According to r2SCAN with HSE06 band edges, a Pd interstitial defect (Pdᵢ) in B1 magnesia (at the chemical-potential limit giving the lowest formation energy, Δμ(Pd) = 0 eV (elemental reference)) (remark: a lower state may be missing; an unsure finite-size correction; not checked against measurements) has a formation energy with Fermi level at valence band top (charge +3) of 3.91 eV.
According to r2SCAN with HSE06 band edges, an O dopant on a N site (ON) in silicon carbodiimide nitride in Aea2, orthorhombic (on the 8b site with 1 C neighbours at a mean 1.21 Å, with chemical potentials relative to the elements of -3.17 eV for O and 0 eV for N) (remark: the host itself is unstable; the chemical potentials are unsure; not checked against measurements) has a formation energy with Fermi level at valence band top (charge +1) of 0.20 eV, a formation energy with Fermi level at valence band top (charge 0) of 2.88 eV, a formation energy with Fermi level at valence band top (charge -1) of 6.29 eV and a formation energy with Fermi level in mid gap of 2.88 eV.
At the r2SCAN+rVV10 with HSE06 band edges level, Gd on Ge's site in cristobalite-like GeSe2 in I-42d (with chemical potentials relative to the elements of 0 eV for Gd and 0 eV for Ge) (remark: not converged with the cell's size; the guest's 4f shell is frozen; not checked against measurements) shows a formation energy with Fermi level at valence band top (charge +1) of -2.75 eV, a formation energy with Fermi level at valence band top (charge -1) of -1.59 eV and a formation energy with Fermi level in mid gap of -2.78 eV.
According to HSE06, a Cu dopant on a Zr site (CuZr) in ferroelectric orthorhombic zirconium dioxide (using elemental reference phases for the atomic chemical potentials) (remark: a hybrid suits this metal reservoir poorly; not checked against measurements) has a formation energy with Fermi level at valence band top (charge -2) of 14.72 eV and a formation energy with Fermi level at valence band top (charge -3) of 18.59 eV.
At the r2SCAN with HSE06 band edges level, W on Al's site in wurtzite AlN in P63mc (in the growth that favours it most, with chemical potentials relative to the elements of 0 eV for W and -2.23 eV for Al) (remark: an unsure finite-size correction; not checked against measurements) shows a formation energy with Fermi level at valence band top (charge +3) of -3.80 eV and a formation energy with Fermi level at valence band top (charge -3) of 20.32 eV.
At the r2SCAN+rVV10 with HSE06 band edges level, interstitial N in In3AlAs4 in P-43m (an ordered alloy, in the growth that favours it most, with chemical potentials relative to the elements of -2.13 eV for N) (remark: a lower state may be missing; not converged with the cell's size; not checked against measurements) shows a formation energy with Fermi level at valence band top (charge +2) of 4.49 eV.
At the r2SCAN with HSE06 band edges level, a Cr interstitial defect (Crᵢ) in carbon in Fd-3m, cubic (at the chemical-potential limit giving the lowest formation energy, Δμ(Cr) = -0.08 eV (elemental reference)) (remark: a lower state may be missing; not checked against measurements) shows a formation energy with Fermi level at valence band top (charge +1) of 14.16 eV, a formation energy with Fermi level at valence band top (charge 0) of 15.49 eV, a formation energy with Fermi level at valence band top (charge -1) of 19.29 eV, a formation energy with Fermi level at valence band top (charge -2) of 24.54 eV and a formation energy with Fermi level in mid gap of 15.49 eV.
At the r2SCAN with HSE06 band edges level, a H dopant on an O site (HO) in rutile titania in P4₂/mnm, tetragonal (at the chemical-potential limit giving the lowest formation energy, Δμ(H) = -0.71 eV, Δμ(O) = -3.71 eV (elemental references)) (remark: not checked against measurements) shows a formation energy with Fermi level at valence band top (charge +1) of -1.58 eV and a formation energy with Fermi level in mid gap of 0.10 eV.
At the r2SCAN with HSE06 band edges level, S on N's site in alpha-Si3N4 in P31c (on the 6c site with 3 Si neighbours at a mean 1.73 Å, in the growth that favours it most, with chemical potentials relative to the elements of -1.14 eV for S and -2.23 eV for N) (remark: not converged with the cell's size; not checked against measurements) shows a formation energy with Fermi level at valence band top (charge +1) of 0.00 eV, a formation energy with Fermi level at valence band top (charge -1) of 8.60 eV, a formation energy with Fermi level at valence band top (charge -2) of 13.81 eV and a formation energy with Fermi level in mid gap of 3.06 eV.
At the r2SCAN with HSE06 band edges level, a Li dopant on a Si site (LiSi) in disilicon dinitride oxide in Cmc2₁, orthorhombic (at the chemical-potential limit giving the lowest formation energy, Δμ(Li) = -1.67 eV, Δμ(Si) = -1.6 eV (elemental references)) (remark: an unsure finite-size correction; not checked against measurements) shows a formation energy with Fermi level at valence band top (charge +3) of 5.79 eV and a formation energy with Fermi level at valence band top (charge -3) of 15.74 eV.
At the r2SCAN+rVV10 with HSE06 band edges level, a Cu interstitial defect (Cuᵢ) in zinc-blende ZnTe (at the chemical-potential limit giving the lowest formation energy, Δμ(Cu) = 0 eV (elemental reference)) (remark: a lower state may be missing; the guest may have taken a host atom's site; not checked against measurements) shows a formation energy with Fermi level at valence band top (charge -1) of 4.04 eV.
At the HSE06 level, a S dopant on an O site (SO) in monoclinic gallium(III) oxide (at the 4i position with 3 Ga nearest neighbours, average bond length 1.91 Å, with elemental reservoirs) (remark: an unsure finite-size correction; not checked against measurements) shows a formation energy with Fermi level at valence band top (charge +6) of -5.28 eV.
According to HSE06, Mo on C's site in 4H-SiC in P63mc (on the 2b site with 4 Si neighbours at a mean 1.88 Å, with the pure elements as reservoirs) (remark: a hybrid suits this metal reservoir poorly; not checked against measurements) has a formation energy with Fermi level at valence band top (charge -1) of 10.97 eV.
According to r2SCAN with HSE06 band edges, a Zn-on-B substitution in c-boron monophosphide (best-case growth conditions for incorporation, μ_Zn = -0.2 eV and μ_B = -0.57 eV with the elemental standard states as zero) (remark: not checked against measurements) has a formation energy with Fermi level at valence band top (charge -1) of 3.42 eV and a formation energy with Fermi level in mid gap of 2.44 eV.
According to r2SCAN with HSE06 band edges, a N interstitial defect (Nᵢ) in ordered PbZr₀.₅Ti₀.₅O₃ in R3m, rhombohedral (at the chemical-potential limit giving the lowest formation energy, Δμ(N) = -1.03 eV (elemental reference)) (remark: a lower state may be missing; the guest may have taken a host atom's site; not checked against measurements) has a formation energy with Fermi level at valence band top (charge -3) of 11.46 eV.
At the r2SCAN with HSE06 band edges level, Pb on Bi's site in Aurivillius-phase SrBi2Ta2O9 in Cmc21 (in the growth that favours it most, with chemical potentials relative to the elements of -1.39 eV for Pb and -1.67 eV for Bi) (remark: not checked against measurements) shows a formation energy with Fermi level at valence band top (charge -1) of 2.18 eV and a formation energy with Fermi level in mid gap of 0.29 eV.
According to HSE06, interstitial Mo in GaAl7N8 in Cm (an ordered alloy, with the pure elements as reservoirs) (remark: a lower state may be missing; a hybrid suits this metal reservoir poorly; not checked against measurements) has a formation energy with Fermi level at valence band top (charge -2) of 19.72 eV.
At the r2SCAN with HSE06 band edges level, a Cu interstitial defect (Cuᵢ) in zinc-blende cadmium sulphide in F-43m, cubic (at the chemical-potential limit giving the lowest formation energy, Δμ(Cu) = 0 eV (elemental reference)) (remark: a lower state may be missing; the defect may not keep this charge in a larger cell; not checked against measurements) shows a formation energy with Fermi level at valence band top (charge +2) of -0.13 eV.
According to r2SCAN+rVV10 with HSE06 band edges, interstitial Na in GeAsSe in Pnna (in the growth that favours it most, with chemical potentials relative to the elements of -1.97 eV for Na) (remark: a lower state may be missing; not checked against measurements) has a formation energy with Fermi level at valence band top (charge +1) of -0.39 eV and a formation energy with Fermi level in mid gap of 0.75 eV.
According to r2SCAN with HSE06 band edges, Y on Ca's site in CaF2 in Fm-3m (in the growth that favours it most, with chemical potentials relative to the elements of 0 eV for Y and -0.74 eV for Ca) (remark: not checked against measurements) has a formation energy with Fermi level at valence band top (charge +1) of -7.35 eV, a formation energy with Fermi level at valence band top (charge -1) of 10.71 eV and a formation energy with Fermi level in mid gap of -2.63 eV.
At the r2SCAN with HSE06 band edges + a polaron self-interaction correction level, a Sn dopant on a Nb site (SnNb) in ferroelectric LN (at the chemical-potential limit giving the lowest formation energy, Δμ(Sn) = -3.41 eV, Δμ(Nb) = -7.72 eV (elemental references)) (remark: not checked against measurements) shows a formation energy with Fermi level at valence band top (charge 0) of 2.01 eV.
At the r2SCAN+rVV10 with HSE06 band edges level, Al on Ga's site in zinc-blende GaSb in F-43m (in the growth that favours it most, with chemical potentials relative to the elements of -0.06 eV for Al and 0 eV for Ga) (remark: an unsure finite-size correction; not checked against measurements) shows a formation energy with Fermi level at valence band top (charge 0) of 0.03 eV and a formation energy with Fermi level in mid gap of 0.03 eV.
At the r2SCAN with HSE06 band edges level, a Gd dopant on a Si site (GdSi) in zirconium orthosilicate in I4₁/amd, tetragonal (at the chemical-potential limit giving the lowest formation energy, Δμ(Gd) = -8.08 eV, Δμ(Si) = -7.11 eV (elemental references)) (remark: not converged with the cell's size; the guest's 4f shell is frozen; not checked against measurements) shows a formation energy with Fermi level at valence band top (charge +3) of 2.67 eV, a formation energy with Fermi level at valence band top (charge +2) of 3.05 eV, a formation energy with Fermi level at valence band top (charge +1) of 4.44 eV, a formation energy with Fermi level at valence band top (charge -1) of 7.73 eV and a formation energy with Fermi level in mid gap of 4.50 eV.
At the HSE06 level, a Pt dopant on a Cu site (PtCu) in cuprite copper(I) oxide (using elemental reference phases for the atomic chemical potentials) (remark: not converged with the cell's size; a hybrid suits this metal reservoir poorly; not checked against measurements) shows a formation energy with Fermi level at valence band top (charge +1) of 0.90 eV.
At the r2SCAN with HSE06 band edges level, a Zn interstitial defect (Znᵢ) in diamond-cubic germanium (at the chemical-potential limit giving the lowest formation energy, Δμ(Zn) = 0 eV (elemental reference)) (remark: an unsure finite-size correction; a lower state may be missing; the defect may not keep this charge in a larger cell; not checked against measurements) shows a formation energy with Fermi level at valence band top (charge -1) of 4.05 eV.
At the HSE06 level, a Pd dopant on a B site (PdB) in hexagonal boron nitride (using elemental reference phases for the atomic chemical potentials) (remark: a hybrid suits this metal reservoir poorly; not checked against measurements) shows a formation energy with Fermi level at valence band top (charge -3) of 20.97 eV.
According to r2SCAN+rVV10 with HSE06 band edges, As on Se's site in Ge4Se3S in P-1 (an ordered alloy, on the 2i site with 3 Ge neighbours at a mean 2.57 Å, in the growth that favours it most, with chemical potentials relative to the elements of -0.16 eV for As and -0.48 eV for Se) (remark: not checked against measurements) has a formation energy with Fermi level at valence band top (charge +1) of 1.26 eV, a formation energy with Fermi level at valence band top (charge 0) of 1.21 eV, a formation energy with Fermi level at valence band top (charge -1) of 1.27 eV and a formation energy with Fermi level in mid gap of 0.54 eV.
According to r2SCAN+rVV10 with HSE06 band edges, a Si dopant on a S site (SiS) in 2H-molybdenum disulphide (at the chemical-potential limit giving the lowest formation energy, Δμ(Si) = -0.59 eV, Δμ(S) = -1.33 eV (elemental references)) (remark: not converged with the cell's size; not checked against measurements) has a formation energy with Fermi level at valence band top (charge 0) of 2.93 eV.
At the r2SCAN with HSE06 band edges level, Mo on Ta's site in B-Ta2O5 in C2/c (in the growth that favours it most, with chemical potentials relative to the elements of -1.09 eV for Mo and -4.25 eV for Ta) (remark: not converged with the cell's size; not checked against measurements) shows a formation energy with Fermi level at valence band top (charge -3) of 12.50 eV.
At the r2SCAN with HSE06 band edges level, Ga on Al's site in α-Al2O3 in R-3c (in the growth that favours it most, with chemical potentials relative to the elements of -3.57 eV for Ga and -6.62 eV for Al) (remark: not checked against measurements) shows a formation energy with Fermi level at valence band top (charge 0) of 0.17 eV, a formation energy with Fermi level at valence band top (charge -1) of 8.01 eV, a formation energy with Fermi level at valence band top (charge -2) of 15.35 eV and a formation energy with Fermi level in mid gap of 0.17 eV.
According to HSE06, a Si interstitial defect (Siᵢ) in ordered Hf₀.₅Zr₀.₅O₂ in P2₁, monoclinic (atomically ordered alloy, each species in equilibrium with its pure elemental phase) (remark: a lower state may be missing; the guest may have taken a host atom's site; not checked against measurements) has a formation energy with Fermi level at valence band top (charge -4) of 26.13 eV.
According to r2SCAN with HSE06 band edges, a Se dopant on an As site (SeAs) in cubic boron arsenide (at the chemical-potential limit giving the lowest formation energy, Δμ(Se) = -0.24 eV, Δμ(As) = 0 eV (elemental references)) (remark: not checked against measurements) has a formation energy with Fermi level at valence band top (charge +1) of 0.70 eV and a formation energy with Fermi level in mid gap of 1.61 eV.